Calculated properties

* adsorbed H atom on Si-precovered Rh(211), Si precoverage 3.7 × 10¹⁴ cm⁻², 1.07 nm² cell: rev-vdW-DF2 sum of net atomic Bader charges over the adsorbate -0.16 e, work function shift upon adsorption 0.00 eV, highest harmonic wavenumber of the adsorbate 1108 cm-1
* Ru(acac)3 adsorbed on Al-terminated RuAl(100) precovered with 22.3 Ru per nm², 1.61 nm² cell, acac: acetylacetonate: rev-vdW-DF2 (remark: the search may have missed a lower arrangement of the layer) sum of net atomic Bader charges over the adsorbate -1.63 e, work function shift upon adsorption -1.26 eV, highest harmonic wavenumber of the adsorbate 3109 cm-1
* Me-amd adsorbed on Ru(10-15) precovered with 17.7 Si per nm², 1.69 nm² cell, Me-amd: N,N'-dimethylacetamidinate: rev-vdW-DF2 (remark: the surface itself rearranges; the layer rearranges into a lower form than its reference; the layer is metastable) sum of net atomic Bader charges over the adsorbate -0.85 e, work function shift upon adsorption -1.24 eV, highest harmonic wavenumber of the adsorbate 3086 cm-1
* W(NtBu)2(NMe2)2 adsorbed on hydroxylated rutile SnO2(110), with 4.7 terminal OH and 4.7 bridging OH per nm², coverage 0.58 per nm², intact: r2SCAN+rVV10 (remark: the gap nearly closes, so it's sensitive to the cell and method; at best metastable, as a reacted form is lower in r2SCAN+rVV10) adsorbate charge state from Bader charge analysis (net charge, electron gain negative) 0.13 e, ΔE_vac on adsorption -0.60 eV
* SiH3SiHSiH3 adsorbed on Ni/Si-terminated NiSi(111) precovered with 1.3 iPr-amd per nm², 1.54 nm² cell, iPr-amd: N,N'-diisopropylacetamidinate: rev-vdW-DF2 (remark: an adsorbed state may be short-lived) sum of net atomic Bader charges over the adsorbate -0.15 e, work function shift upon adsorption 0.23 eV, highest harmonic wavenumber of the adsorbate 2160 cm-1
* CHC(O)CCHCO adsorbed on the Ir (100) facet: rev-vdW-DF2 sum of net atomic Bader charges over the adsorbate -0.74 e, work function change upon adsorption at one adsorbate per 1.19 nm² 0.43 eV, highest harmonic wavenumber of the adsorbate 3043 cm-1
* MoO2Br2 adsorbed on Mo(321) precovered with 7.2 CO per nm², 1.11 nm² cell: rev-vdW-DF2 (remark: the layer rearranges into a higher form than its reference, and a lower one may exist; it may split as it lands) sum of net atomic Bader charges over the adsorbate -1.89 e, work function shift upon adsorption 0.03 eV, highest harmonic wavenumber of the adsorbate 535 cm-1